Q: What does r2SCAN meta-GGA give for orthorhombic antipolar HfO<sub>2</sub> (space group No. 61, Pbca) containing lanthanum on 12.5% of its cation sites and charge-balancing oxygen vacancies on 3.12% of its O sites (on a (111) polar-phase template at +2% epitaxial strain, in its own energetically favored orientation, one Hf<sub>28</sub>La<sub>4</sub>O<sub>62</sub> quasirandom configuration) (remark: not checked against measurements)?
A: The energy with respect to the monoclinic-phase film is -10.0 meV per formula unit.